First-principles data

We ran r²SCAN ΔSCF on r²SCAN+rVV10 geometries on an O atom (bonded to H and C) of intact adsorbed acetic acid on clean MgO(100) surface (adsorption density 0.71 nm⁻²) (remark: at best metastable, as a reacted form is lower) and found that its O 1s CLS in the initial-state approximation, relative to the substrate peak is 4.80 eV.
When a surface O atom (bonded to Mo of the adsorbate; 1.6 Å above the adsorbate-free surface's top heavy atom) beside reacted MoF6 (turned into F6MoO (with O from the slab, on Al)) on F/a-Al₂O₃ at 7.2 F atoms nm⁻² (adsorption density 0.90 nm⁻²) is calculated with r²SCAN ΔSCF on r²SCAN+rVV10 geometries (remark: its lab check passed, but had no case like this; one small patch, and a learned potential made the glass; the surface is metastable, as it has a lower form; other products may be lower), the O 1s CLS in the initial-state approximation, relative to the substrate peak is 2.57 eV.
When a defect pair of Zr on the Si site and a Si vacancy in α-quartz SiO₂ (charge 0, atom: O with 2 O at 1.44 to 1.48 Å and 1 Zr at 2.47 Å, part of the defect) is calculated with r²SCAN ΔSCF (remark: such values missed their lab check), the O 1s initial-state CLS vs. defect-free bulk is 5.04 eV.
When an O atom (bonded to N, and to Hf of the surface) of intact adsorbed N2O on bare monoclinic HfO2(-111) (coverage 0.76 per nm²) is calculated with r²SCAN ΔSCF on r²SCAN+rVV10 geometries (remark: not checked against measurements), the O 1s BE shift, initial-state part (reference: O bonded to N in gas-phase N₂O) is 1.00 eV.